DFT results

Q: What does r2SCAN meta-GGA give for CaLa3Ru [Pmmm]?
A: The imaginary part of the dielectric constant due to interband transitions at 0.5 eV is 64, the imaginary part of the dielectric constant due to interband transitions at 0.75 eV is 41, the imaginary part of the dielectric constant due to interband transitions at 1 eV is 31, the imaginary part of the dielectric constant due to interband transitions at 1.25 eV is 30, the imaginary part of the dielectric constant due to interband transitions at 1.5 eV is 22 and the imaginary part of the dielectric constant due to interband transitions at 2 eV is 16.

Task: estimate the r2SCAN meta-GGA result for TbCoSi₂ [No. 63].
Answer: imaginary part of the dielectric constant due to interband transitions at 0.5 eV 42, imaginary part of the dielectric constant due to interband transitions at 0.75 eV 33, imaginary part of the dielectric constant due to interband transitions at 1 eV 21, imaginary part of the dielectric constant due to interband transitions at 1.25 eV 16, imaginary part of the dielectric constant due to interband transitions at 1.5 eV 14 and imaginary part of the dielectric constant due to interband transitions at 2 eV 10

Q: What does r²SCAN+U give for CuNiO₂ [No. 194]?
A: The n(Cu 3d) per atom summed over filled states is 9.5, the Cu 3d-band center vs. E_F (occupied states) is -3.02 eV, the n(Ni 3d) per atom summed over filled states is 8.1, the Ni 3d-band center vs. E_F (occupied states) is -3.45 eV, the n(O 2p) per atom summed over filled states is 5.1 and the O 2p-band center vs. E_F (occupied states) is -4.18 eV.

Q: What does r2SCAN meta-GGA give for Mg3PdZn [C2/m]?
A: The hyperbolic bandwidth is 0.00 eV and the mean imaginary part of the interband dielectric function from 800 to 2500 nm is 33.

Task: estimate the r2SCAN meta-GGA result for Hf₆GeSb₂ [No. 189].
Answer: volume-normalized absorption cross section of a small nanosphere in water (400–700 nm) 17 μm²/μm³ and volume-normalized absorption cross section of a small nanosphere in water (700–1350 nm) 3.4 μm²/μm³

Task: estimate the r2SCAN meta-GGA result for Nb2RuB2 [P4/mbm].
Answer: formation energy from the elements -0.68 eV/atom

Q: What does r²SCAN+SOC give for RbBeP [Pnma]?
A: The r2SCAN band gap with spin-orbit coupling is 2.36 eV.

Task: estimate the r2SCAN meta-GGA result for the 193Ir Mössbauer spectrum of Co2Ni6Ir [C2/m].
Answer: δ_IS (Ir, rel. to Ir metal) 0.95 mm/s

Q: What does r²SCAN+rVV10 give for C14H13N2O6V [P-1]?
A: The electron effective mass for density of states calculations is 13 m_e, the CB effective density of states at 300 K is 1.2e+21 cm⁻³, the energy offset of the second conduction band from the first is 0.02 eV, the effective mass of a hole (m*_h) is 2.7 m_e, the density of states effective mass of holes is 4.6 m_e and the N_V (300 K) is 2.5e+20 cm⁻³.

Task: estimate the r²SCAN+rVV10 result for C₁₀H₂₄Cl₂GeP₂ [No. 15].
Answer: energy above the convex hull 41 meV per atom, atomization energy per atom 4.02 eV/atom and mass density 1.59 g/cm³

Task: estimate the r²SCAN shifted to the HSE06 gap result for Sr₂Ir(OH)₈ [No. 14].
Answer: static index of refraction (electronic only) 1.77, ε_∞ 3.14, index of refraction at 589 nm 1.87, long-wavelength Δn 0.035, 589 nm birefringence 0.147 and lowest photon energy with direct absorption coefficient α_dir ≥ 1 μm⁻¹ 2.16 eV

Q: What does r²SCAN+U give for Rb₃Pb₂MnF₉ [No. 164]?
A: The electron effective mass for density of states calculations is 2.0 m_e, the CB effective density of states at 300 K is 7.1e+19 cm⁻³, the energy difference from the first conduction band to the next with the same spin is 0.18 eV, the energy offset to the CBM of the other spin channel is 0.12 eV, the effective mass of a hole (m*_h) is 1.5 m_e and the density of states effective mass of holes is 2.8 m_e.

Q: What does r2SCAN meta-GGA give for V₂CuAl [No. 11] (remark: metallic, and in good metals electrons carry most of the heat)?
A: The bulk/shear modulus ratio is 2.68, the longitudinal wave velocity is 6.31 km/s, the transverse wave speed c_T is 3.15 km/s, the average sound velocity is 3.53 km/s, the Θ_D is 445 K and the κ_min is 1.3 W/mK.

Task: estimate the r²SCAN+U result for Cs₂MnW₃O₁₂ [No. 166].
Answer: N_V (300 K) 4.7e+20 cm⁻³, energy separation to the next valence band of the same spin 0.00 eV and energy offset to the valence-band maximum of the other spin channel 0.02 eV

Task: estimate the r²SCAN+rVV10 result for Cs₂PdAs₂ [No. 63].
Answer: slope of E_g versus pressure -115 meV/GPa, computed dE_g/d ln V 2.60 eV, computed V(∂E_g^dir/∂V) 3.25 eV and bulk modulus 22.6 GPa

Q: What does r²SCAN+rVV10 give for ordered CsBeAs₀.₅P₀.₅ [No. 8]?
A: The average Bader volume per Cs atom is 36.9 Å^3, the average Bader volume per Be atom is 2.9 Å^3, the average Bader volume per As atom is 43.7 Å^3 and the average Bader volume per P atom is 42.0 Å^3.